Simulation summary

According to DFT-PBEsol, an isolated Rh adatom on Rh(111) biaxially stretched by 3% (remark: functionals disagree on its spin) has a shortest interatomic distance to Rh at the equilibrium adsorption site (lowest in energy) of 2.39 angstrom, a vertical adatom height in the most favourable adsorption site, referenced to the clean surface's outermost atom of 1.55 angstrom, an atoms-in-molecules (AIM) charge at the lowest-energy site of 0.00 e, a magnitude of the Hirshfeld atomic spin population N↑ − N↓ of the adatom at the minimum-energy site of 0.00 Bohr magnetons and an E_hcp − E_fcc of -0.262 eV.